A Zn atom (bonded to 4 O; 3.18 Å from the defect) at an O vacancy (charge 0; the missing O was bonded to 1 In and 3 Zn; nearest metals Zn at 1.7 Å, Zn at 1.9 Å, Zn at 2.0 Å, In at 2.6 Å and Zn at 3.1 Å) in amorphous ternary oxide containing indium and zinc in a mole ratio of 1 to 5 was studied in LAK on r²SCAN geometries (remark: such values missed their lab check; a learned potential made the glass; it may ionize in a larger cell; the sign means little, as η is near 1), where its C_Q(⁶⁷Zn) equals -11.0 MHz.
CHCHCCHO* dissociation to CHCHCCO* + H* at the (100) surface of iridium was studied in RPBE//rev-vdW-DF2 (remark: not checked against measurements), where its reaction energy for separately adsorbed reactants and products equals -0.14 eV.
The reaction Ge-Se + H2S → Ge-SH + H-Se of one molecule with one Ge-Se bond in amorphous GeSe2 (at one 2.44 Å bond picked for a low transition state, with the attacked Ge bonded to 2 Se, and the leaving Se to 2 Ge at an angle of 94° to the bond, with the molecule beside it, before it reacts) was studied in r²SCAN+rVV10 (remark: a learned potential made the glass), where its internuclear distance r between the attacked germanium and the leaving selenium equals 2.45 Å, its separation between the Ge under attack and the incoming molecule's S equals 4.07 Å, its separation of the migrating hydrogen from the molecule-derived sulfur equals 1.34 Å and its interatomic distance between the departing Se and the migrating H equals 3.05 Å.
the first transition state in the aqueous cleavage of the Si-O bond of SiH3-OH by OH⁻ (3 further explicit waters, etchant at 1 mol/L, associative path; at this point: Si-O forms) was studied in ωB97M-V/SMD//B3LYP-D4, where its Si-O Wiberg bond order (bond to the leaving group) equals 0.73, its charge of the central Si in Knizia's intrinsic atomic orbital scheme equals 1.02 e, its leaving O atom charge (IAO) equals -0.93 e and its Wiberg index of the developing Si···O bond equals 0.16.
A surface O atom (bonded to 2 H; donating an H bond to Cl, donating an H bond to O; 0.4 Å below the adsorbate-free surface's top heavy atom) beside reacted HCl (split into Cl (on Ge) and H2O (with OH from the slab, with no bond to the surface)) on Ge(100)-(2×1):H,OH with one of each on every dimer and all OH along the same edge of the row (adsorbed at a surface density of 0.78 × 10¹⁴ per cm²) was studied in r²SCAN on r²SCAN+rVV10 geometries (remark: other products may be lower), where its ground-state Bader charge of O equals -1.32 e and its Bader atomic charge q(O) in the core-hole final state, hole charge counted equals -1.03 e.
Within rev-vdW-DF2 on r²SCAN+rVV10 geometries, the reaction Ga-O + NH3 → Ga-NH2 + H-O of one molecule with one Ga-O bond in a-InGaZnO4 (attack on Ga with 5 O ligands, at one bond of length 2 Å selected for a low TS, leaving O attached to 2 Ga and 2 In at 93°, 100° and 121° relative to the bond) (remark: barely checked against measurements; a learned potential made the glass; other bonds change too; probably about 0.2 eV too low, to judge by coupled cluster on molecules; the search is unsure in glasses with a metal; includes the molecule's move from another atom, where it may react more easily; the attacked bond doesn't fully break) is found to have a reaction barrier measured from the molecule's most stable state beside the bond of 1.11 eV.
H2SO4-mediated Al–N bond scission in the AlN model cluster Al(OH)2(H2O)-NHAl(OH)2(H2O) in water (explicit solvation by 3 extra waters, 1 molar etchant in preassociated form, bond from metal to entering group formed first) was studied in B3LYP-D4/C-PCM (remark: this method missed its lab check; the metal has fewer neighbors than in many solids, so may react far more easily than its film; the metal may hold too few waters; ωB97M-V's barriers on metals are below measured ones; forms with a further bridge, which can be much lower, were left out), where its ΔG at 25 °C from the lower to the upper of the two points defining the ωB97M-V barrier equals 65.4 kJ mol⁻¹.
Within r²SCAN on HSE06 geometries, the Be_Si-S_C complex in 4H-SiC (4H polytype, charge +1, spin 1/2, on the hexagonal site of Si and the quasi-cubic site of C, about C1 symmetry, nucleus: C with 4 Si at 1.88 to 1.90 Å, 2.97 Å from the atom with the most spin) is found to have a net unpaired spin inside the atomic Voronoi polyhedron of 0.069 electrons.
The reaction N(surface) + 3 HF(g) → 3 F(surface) + NH3(g) on GaN(10-10) with one F on each top Ga and one H on each top N, after 2.0 N per nm² are each replaced by 3 F (A = 0.99 nm² per surface cell) was studied in r²SCAN+rVV10 (remark: not checked against measurements; a rebuilt layer, which a real surface needn't reach), where its ΔEr averaged over coverage from 0 to this value equals -1.59 eV and its incremental reaction energy, averaged from 1.0 per nm² up to this coverage equals -2.17 eV.
Within LAK on r²SCAN geometries, an O atom (bonded to 3 Ga at 1.84 to 1.90 Å) in amorphous ternary oxide containing gallium and zinc in a mole ratio of 5 to 1 (non-defective cell, melt-quench realization 3) (remark: such values missed their lab check; a learned potential made the glass) is found to have a ¹⁷O quadrupole coupling C_Q (eQV_zz/h) of 5.16 MHz.
Within r²SCAN+rVV10, the reaction (O)2Si(SiCl3)Cl* + H2O → (O)2Si(SiCl3)(OH)* + HCl (co-reactant's ligand exchange; following O-H* + Si2Cl6 → O-Si(SiCl3)Cl2* + HCl and then O-H* + O-Si(SiCl3)Cl2* → (O)2Si(SiCl3)Cl* + HCl; the grafted Si is bonded to two O of the surface; SiCl3 = trichlorosilyl) on amorphous SiO2 with 4.1 OH per nm² (1.45 nm² cell) (remark: not checked against measurements; one patch of a glass that a learned potential made) is found to have an E_ads before reaction (negative = bound) of -0.57 eV, an E_rxn (non-interacting reactants to non-interacting products) of -0.14 eV, a reaction energy ΔEr before product desorption, referenced to the separated reactants of -0.60 eV and an E_des of the gas-phase product of 0.46 eV.
the aqueous SiH2(OH)-GeH3 + HF + H3O⁺ reaction (Si–Ge cleavage, SiGe cluster model) (3 more waters included explicitly, 1 mol dm⁻³ etchant with its components already associated, proceeds associatively) was studied in r²SCAN-D4/SMD//B3LYP-D4 (remark: this method missed its lab check; ωB97M-V's barriers for Ge and SiGe are far above those from measured etch rates), where its free energy of activation ΔG_act (25 °C, max. rise from reactants or any prior minimum) equals 84.8 kJ mol⁻¹ and its log10 of the reaction rate per bond in 1/s from the Eyring equation at 25 °C with the preassociated etchant complex at 1 M equals -2.1.
Within optB86b-vdW on r²SCAN geometries, In_i in Mo3Si (Pm-3n) (remark: not checked against measurements; it pushes an atom of Si off its site) is found to have a solution energy of In relative to bulk In of 7.60 eV.
Within RPBE, Mo(Br) Σ3 (111)/[1-10] symmetric tilt grain boundary, bcc Mo host with Br at the boundary (A = 0.69 nm² per solute) (remark: only its sign in r2SCAN was checked against measurements) is found to have a Δ(2γ_int) per solute atom in the Rice-Wang model, solute at its most stable site on either fracture surface (negative = embrittling) of -4.87 eV.
the gas-phase abstraction Rh(CH3NC(CH3)NCH3)(CO)2 + Br → Rh(CH3NC(CH2)NCH3)(CO)2 + HBr (Me-amd: N,N'-dimethylacetamidinate) was studied in ωB97X-D3(BJ), where its entropy of the doublet transition state relative to the separated reactants at 298 K and 1 bar equals -126.3 J/(mol K) and its ZPE contribution to ΔH‡ relative to the separated reactants on the doublet surface equals -19.3 kJ mol⁻¹.
A Cl atom (in Cl2OW; bonded to W, and to Rh of the surface) of reacted WOCl4 (split into Cl2OW (on Rh) and 2 × Cl (on Rh)) on Rh(111) (clean surface) (adsorbed at a surface density of 1.01 × 10¹⁴ per cm²) was studied in RPBE ΔSCF on r²SCAN+rVV10 geometries (remark: its lab check passed, but had no case like this; other products may be lower), where its Cl 2p3/2 core-level binding energy relative to EF (calibrated against one experimental peak) equals 198.85 eV.
The reaction HfCl* + F* + SiCl4(g) → HfCl2* + SiFCl3(g) at a top Hf atom (originally bonded to 6 F; already out on the surface, 6.3 Å from its lattice site) on m-HfO2(-111) fluorinated to 18.3 F per nm² (reconstructed surface, 1.31 nm² cell) was studied in rev-vdW-DF2//r²SCAN+rVV10 (remark: not checked against measurements; the surface has many rebuilt forms, and lower ones may exist; the surface is metastable, as it has a lower form), where its energy change on ligand uptake equals -0.22 eV.
Within r2SCAN, a Ga atom (bonded to 4 O; to 5 O without the defect; 2.28 Å from the defect) at an O vacancy (charge +2; the missing O was bonded to 1 In, 2 Ga and 1 Zn; nearest metals Zn at 2.2 Å, Ga at 2.3 Å, Ga at 2.4 Å, In at 2.5 Å and Zn at 3.4 Å) in amorphous In-Ga-Zn-O (In:Ga:Zn = 3:1:2) (remark: not checked against measurements; a learned potential made the glass; without the cell's charged background, about 0.2 eV higher per unit of positive charge; with the core hole its sign may differ) is found to have a Ga 1s XPS binding energy shift (initial-state approximation) referenced to the mean of all Ga sites in the defect-free film of 0.38 eV and a Ga 1s BE shift (initial state only, same atom, defective minus pristine) of 0.30 eV.
interstitial H near the interface of Al2O3 on Si(001) (6.3 Å into the amorphous Al2O3 from interface 1, the upper (001) face of Si against Al2O3, bonded to 1 O at charge +1, bonded to 2 Al at charge -1, Fermi level at the VBM of Si, against H2 molecules) was studied in HSE06 (remark: one site in one model; includes a wider rearrangement of the stack; not converged with the cell's size; not checked against measurements), where its formation energy of the +1 charge state equals -0.77 eV.
the aqueous equilibrium [Au(C3H4N2)(H2O)]⁺ + C3H4N2 ⇌ [Au(C3H4N2)2]⁺ + H2O (ligand, in any protonation state: imidazole) was studied in ωB97M-V/SMD//B3LYP-D4 with 12 explicit outer waters plus a DLPNO-CCSD(T) correction found without them (remark: the same calculation in ωB97M-V/SMD missed its lab check; the method's mean absolute error on like measurements is 2.3 log units), where its binding constant expressed as log10 K at 25 °C equals 11.4.
Within r2SCAN, Zr at the fcc Cu Σ13 (510)[001] symmetric tilt boundary (solute on the Cu site 2.1 Å away from the interface plane, boundary area of 0.98 nm² per solute atom) (remark: this method missed its lab check) is found to have a solute binding energy relative to a substitutional site in bulk Cu, negative if bound of -0.43 eV.
Within HSE06 ΔSCF on r²SCAN geometries, a Ga atom (neighbours O at 1.82, 1.84 and 1.87 Å; H at 1.58 Å; nearest metal Ga at 3.02 Å; 1.58 Å from the defect) at an O vacancy holding one H (charge +1; as H on metal; the missing O was bonded to 3 Ga; nearest metals Ga at 1.5 Å, Ga at 1.9 Å, Ga at 3.4 Å, Ga at 3.6 Å and Ga at 3.6 Å) in amorphous ternary oxide containing indium and gallium in a mole ratio of 1 to 5 (remark: not checked against measurements; a learned potential made the glass; includes a lasting rearrangement of the glass; without the cell's charged background, about 0.2 eV higher per unit of positive charge) is found to have a ΔEB(Ga 2p) with respect to the pristine-film Ga average of 0.30 eV.
The reaction Hf-O + NH3 → Hf-NH2 + H-O of one molecule with one Hf-O bond in a-HfAl2O5 (averaged over 2 representative bonds) was studied in r²SCAN+rVV10 (remark: barely checked against measurements; a learned potential made the glass; probably about 0.2 eV too low, to judge by coupled cluster on molecules; the search is unsure in glasses with a metal; the molecule may have easier ways to react; at some sites the attacked bond doesn't fully break), where its ETS (vs. free gas + empty glass) equals 2.41 eV.
Within a mean-field microkinetic model on RPBE//rev-vdW-DF2 (worse than guessing on published processes), thermal ALD of TiSi2 on Si-terminated C49-TiSi2(021) (axes a < c < b) from TiF4, then Si2H6 (doses: 10 Pa for 2 s then 100 Pa for 10 s, with 5 s purges) (remark: this model missed its lab check; some by-products' volatility is assumed; no growth of TiSi2; that may be false, as this functional puts deposition too far uphill) is found to have a net number of Si atoms deposited per unit area per cycle at 100 °C of 0.00 atoms/nm², a net number of Ti atoms deposited per unit area per cycle at 100 °C of 0.00 atoms/nm², a net number of Si atoms deposited per unit area per cycle at 200 °C of 0.00 atoms/nm², a net number of Ti atoms deposited per unit area per cycle at 200 °C of 0.00 atoms/nm², a net number of Si atoms deposited per unit area per cycle at 300 °C of 0.0070 atoms/nm² and a net number of Ti atoms deposited per unit area per cycle at 300 °C of 0.00 atoms/nm².
interstitial H near the interface of nitrided SiO2 on Si(110) (bonded to 2 Si (charge +1) or 1 Si (charge -1), 9.4 Å into Si from interface 1) was studied in TASK (remark: one site in one model; its depth differs with its charge; the same calculation in HSE06 missed its lab check), where its trap energy ET − EV for the +1/-1 transition, referenced to the Si valence band equals 0.64 eV.
Within PBEsol on r²SCAN geometries, interstitial Ga in amorphous Ta50C25N25 (atom relaxed after insertion at the largest voids, unweighted mean over sites) (remark: the same calculation in r2SCAN missed its lab check; a learned potential made the glass; the glass settled further at some sites; single hops understate the barrier to diffusion) is found to have an activation energy of the lowest-barrier elementary jump of 2.36 eV and an E_sol at the saddle point of the easiest hop, referenced to bulk Ga of 2.83 eV.
Within binary-encounter-Bethe (BEB) theory on G0W0 levels//ωB97X-D3(BJ), gaseous ZnEt(NH2) (name: amido(ethyl)zinc) (remark: not checked against measurements) is found to have an electron-impact TICS at 10 eV of 0.148 Å², an electron-impact TICS at 12 eV of 0.686 Å², an electron-impact TICS at 15 eV of 1.90 Å², an electron-impact TICS at 20 eV of 4.34 Å², an electron-impact TICS at 30 eV of 7.93 Å² and an electron-impact TICS at 50 eV of 11.0 Å².
F trapped at a vacancy of C in WC (P-6m2) (F next to 6 W and 8 C, including the vacancy's formation, F taken from HF with release of H2, removed C referred to the pure element) was studied in r²SCAN+rVV10 on rescaled r²SCAN geometries (remark: not checked against measurements), where its dissolution energy neglecting zero-point vibrations equals 3.12 eV and its solution energy E_sol with r²SCAN ZPE equals 3.07 eV.
Within r2SCAN, the Te_As-H_i complex in GaAs (charge 0, C3v symmetry, local vibrational mode: the 2nd highest of 2, a bend or wag of H across its bond to Ga, 2-fold degenerate) is found to have a H→D isotope shift of the defect's harmonic vibrational frequency of -215.7 cm-1 and a H/D wavenumber ratio in the harmonic approximation on deuteration of the defect of 1.406.
Within LAK on r²SCAN geometries, an O atom (of a hydroxyl; neighbours Zn at 2.03 Å (which has 5 O), In at 2.27 Å (6 O), In at 2.36 Å (5 O); H at 0.984 Å; 0.98 Å from the defect) at interstitial H (charge +1; as a hydroxyl; nearest metals Zn at 2.5 Å, Zn at 2.6 Å, Zn at 2.6 Å, In at 2.6 Å and In at 2.8 Å) in amorphous In-Zn oxide (In:Zn = 1:1) (remark: such values missed their lab check; a learned potential made the glass) is found to have a ¹⁷O quadrupole coupling C_Q (eQV_zz/h) of -5.35 MHz and a η (EFG) of 0.34.
Within r²SCAN with a full core hole, an O atom (of a hydroxyl; neighbours Zn at 2.01 Å (which has 4 O), In at 2.21 Å (5 O), Zn at 2.23 Å (4 O); H at 0.971 Å; 0.97 Å from the defect) at interstitial H (charge +1; as a hydroxyl; nearest metals Zn at 2.4 Å, In at 2.5 Å, Zn at 2.6 Å, Ga at 2.8 Å and Zn at 3.5 Å) in amorphous In-Ga-Zn-O (In:Ga:Zn = 1:3:2) (1 eV broadening applied, energy calibrant: measured ZnO peak) (remark: not checked against measurements; a learned potential made the glass) is found to have a σ_peak (O K-edge absorption, 1st of 2 peaks) of 1.45 Mb and an O K-edge absorption cross section at the 2nd of 2 peaks of 0.70 Mb.
oxygen ingress at the Si/Ti-terminated (210) face of TiSi (axes b < c < a, the most weakly bound atom of an adsorbed layer of 10.3 O atoms/nm² (10 per cell), with the others left on the surface, from its most stable site on the surface to that up to 2.15 Å deep) was studied in RPBE on rescaled rev-vdW-DF2 geometries (remark: not checked against measurements), where its Ea (overall, without ZPE) equals 0.67 eV.